Computed values

PBEsol+D3(BJ) predicts that C15H15N3O2 (P-1) has a hole eff. mass (directional harmonic avg.) of 3.047 m₀. r2SCAN gives CoGaAl2 (Cmcm) ((010) biaxial strain, ε = -1%) a longest Al–neighbour distance in the first coordination sphere of 2.414 Å and a relative change in the (010) interplanar spacing of 0.714 %. r2SCAN gives La4ZnCd2HgSi4 (C2) (pressure: 3 GPa) a cell length a of 6.121 Å, a cell parameter along the b axis of 15.11 Å, a lattice parameter c of 6.118 Å, a ρ of 6.803 g/cm^3, an average nearest-neighbor distance of 2.727 Å and a shortest bond length from Si to its first coordination sphere of 2.379 Å. TASK predicts that La2Cu2Au3 (C2/m) has an electronic DOS in a window of about ±0.2 eV centered on the Fermi energy of 0.516 states/eV per atom. vdW-DF2 gives Sn4SO7 (R3) a V/N of 14.0 Å^3/atom. LDA predicts that K2PdF3Cl (Amm2) has a ΔEf of -2.13 eV/atom. LAK gives ordered Ge1.5Si1.5N4 (R3) ((0001) biaxial strain, ε = -1.5%) a calculated band gap of 4.18 eV. r2SCAN gives CoPt6In (P4/mmm) ((001) biaxial strain, ε = -0.5%) (remark: not the ground state) an electronic DOS in a window of about ±0.2 eV centered on the Fermi energy of 0.759 states/eV per atom, an electron spin polarization in an energy window around EF of 3.94 %, a maximum spin magnetic moment on a single atom of 2.354 μ_B, a strain energy of 0.692 meV/atom and a half-trace of the in-plane stress tensor (compression negative) of -1.370 GPa. PET-OMat-S (machine-learned potential) predicts that CrV2WN4 (P-6m2) (uniaxial ε_[0001] = +3%, ε⊥ = 0) has a strain energy of 19.82 meV/atom and a uniaxial tensile stress (negative in compression) of 22.69 GPa. PET-OMat-S (machine-learned potential) predicts that W2FeB2 (P4/mbm) (+0.5% uniaxial strain along [001]) has a V/N of 10.6 Å^3/atom. mBJ predicts that CaPbTi2O6 (Amm2) has an effective mass of electrons of 1.03 m₀. r2SCAN+rVV10 predicts that Ge3AsO4F3 (R3) has a ρ of 3.912 g/cm^3, an average nearest-neighbor distance of 1.800 Å, a cell length a of 11.51 Å, a lattice parameter c of 4.592 Å and a mean bond length between the As site and its 4 nearest neighbours of 1.695 Å. MACE-MPA-0 (machine-learned potential) predicts that MgSn3N4 (I4/mmm) has a lowest ω_opt(Γ) (< 0 if imaginary) of 81.50 1/cm. MACE-MPA-0 (machine-learned potential) predicts that CaMg3La2Ni4 (C222) has a K0 of 57 GPa. N12 predicts that BaCoBi2 (Cmcm) (non-spin-polarized) (remark: doubtful: it includes the strain energy of another functional's geometry) has an energy difference ΔE relative to the calculation started from ferromagnetic (FM) order of -45.69 meV per Co atom. r2SCAN predicts that Pd7Ge (Fm-3m) has a ΔEf of -0.19 eV/atom. PET-MAD-S 1.6+D3(BJ) (machine-learned potential) predicts that As4Se2S3 (C2/c) has a V/N of 25.6 Å^3/atom. r2SCAN-L gives Fe5Co2Pd (I-4m2) a magnetic moment per atom of 2.13 Bohr magnetons per atom. LDA predicts that Mo4IrRhCu2 (P4/mmm) ((001) biaxial strain, ε = -4.5%) has an electronic DOS in a window of about ±0.2 eV centered on the Fermi energy of 0.928 states/eV per atom. PBEsol gives K2AgF3 (P-3m1) a K0 of 45 GPa. HSE06 gives CsTaI6 (C2/m) a ρ of 4.328 g/cm^3, an average nearest-neighbor distance of 2.902 Å, a cell length a of 11.94 Å, a cell parameter along the b axis of 8.632 Å, a lattice parameter c of 9.875 Å and a β (conventional cell) of 125.8 degrees. rev-vdW-DF2 predicts that NbMo3S2Se6 (P3m1) has a ΔEf of -0.80 eV/atom. r2SCAN gives Ag2CuSbTe4 (I-4) a V/N of 31.3 Å^3/atom. rVV10 gives C7H5P (Pc) (pressure: 1 GPa) a calculated band gap of 2.37 eV. PBEsol+U gives Hf2AlO (P63/mmc) a V/N of 15.1 Å^3/atom. r2SCAN gives Nb7C2N5 (Immm) ((010) biaxial strain, ε = +1%) an electronic DOS in a window of about ±0.4 eV centered on the Fermi energy of 0.413 states/eV per atom, a strain energy of 4.035 meV/atom and a half-trace of the in-plane stress tensor (compression negative) of 5.962 GPa. r2SCAN predicts that Sc8AsP5S2 (Immm) has an electronic DOS in a window of about ±0.4 eV centered on the Fermi energy of 0.241 states/eV per atom. SevenNet-0 (machine-learned potential) predicts that Rb3NiO2 (P42/mnm) (+1.5% strain applied along the [110] axis) has a strain energy of 0.703 meV/atom and a uniaxial tensile stress (negative in compression) of 0.577 GPa. HSE12s gives Na2AgAuSe2 (P-6m2) a calculated band gap of 0.00 eV. r2SCAN predicts that WAs2 (C2/m) has a reflectivity at 589 nm of 45.47 %, a real part of the complex refractive index at 589 nm of 4.211, an optical constant k at λ = 589 nm of 1.932, a real part of the complex refractive index at 193 nm of 1.951 and an optical constant k at λ = 193 nm of 3.049. SCAN+rVV10 gives La2Li3AlGa4 (P-4m2) an electronic DOS in a window of about ±0.2 eV centered on the Fermi energy of 0.569 states/eV per atom. CHGNet 0.3.0 (machine-learned potential) predicts that Tl2MgFCl3 (Immm) (remark: without LO-TO splitting) has a highest Γ-point phonon frequency of 437 1/cm.